1. Sr2RhVO6 [Fm-3m]: r²SCAN net moment 0.00 μB/atom
2. cubic In2Ge2O7, ε_biax = -1% in the (110) plane: PBE mean electron mass 0.18 m_e
3. LiTaO3 [Cmcm]: PBE energy of formation -2.58 eV/atom; vs experiment: LiTaO3 (hexagonal, R3c): formation enthalpy = -1419.2 kJ/mol (298 K)
4. FeCoPd [P3m1]: RPBE net moment 1.59 μB/atom
5. NaGdO2 [I4_1/amd], ε_biax = +1% in the (001) plane: r2SCAN0 net moment 1.75 μB/atom
6. TiVSi4 [P2/c], -1% uniaxial strain along [100]: CHGNet 0.3.0 (machine-learned potential) energy relative to the unstrained cell 0.247 meV/atom, uniaxial stress, positive in tension -0.625 GPa
7. KEuHfWO6 [F-43m], at 4.5 GPa: PBEsol volume 12.6 Å³/atom
8. NiRu [P4/mmm]: r²SCAN lowest optical phonon at the zone centre (negative if imaginary) 183.9 cm⁻¹
9. ordered TiSi0.5Ge0.5 [Pmmm], ε_biax = +2% in the (001) plane: PBE+SOC density of states within about 0.2 eV of the Fermi level 0.591 states/eV per atom
10. BaO6BrCl [Cc], ε_biax = +2.4% in the (010) plane: PBEsol lattice constant a 12.39 Å, lattice constant b 7.802 Å, lattice constant c 8.609 Å, density 3.595 g/cm³, mean distance to the nearest neighbour 1.719 Å, shortest distance from Ba to its first shell of neighbours 2.755 Å
11. antifluorite Be2C, ε_biax = +0.8% in the (110) plane: GW (G0W0 from LDA) calculated smallest direct gap 5.247 eV
12. CuInW2O8 [P2]: SevenNet-0 (machine-learned potential) bulk modulus 110 GPa